DFT results

compound	space group	system	theory	result	observed
LiSrP	Pnma	-	PBEsol	electron Fröhlich coupling constant α 1.04; binding energy of the large electron polaron 35.3 meV; Fröhlich coupling constant for holes 0.96; Fröhlich polaron binding energy for holes 32.6 meV; high-frequency relative permittivity used in polaron modelling 8.34; zero-frequency permittivity ε(0) used in polaron modelling 18.9	-
NaAgSn2Te3	R3m	-	r2SCAN+rVV10	magnetic moment 0.00 μB/atom	-
K2Te3	Immm	-	r2SCAN	magnetic moment 0.00 μB/atom	-
SrBi2S4	R-3m	-	r2SCAN+rVV10	enthalpy of formation -0.99 eV per atom	-
SiTeS	Cc	-	r2SCAN+rVV10	hole effective mass in the heaviest direction 1.86 m₀; vertical energy spacing from the valence band edge to the next band below 1.22 eV; smallest vertical gap to the next band up among states near the conduction band edge 0.00 eV; minimum energy spacing between the highest and second-highest valence bands near the band edge 1.02 eV	-
KI	Pm-3m	-	r2SCAN+rVV10	calculated E_gap 4.07 eV	KI (rocksalt, Fm-3m): band gap = 6.0 eV
Ca3Tl5Sb	P6_3/mcm	-	r2SCAN, from the optical spectrum	free-carrier plasma energy 3.20 eV	-
KBaAg	Cmcm	wavelength: 530, thickness: 10	PBE, from the optical spectrum	free-carrier plasma energy 2.19 eV	-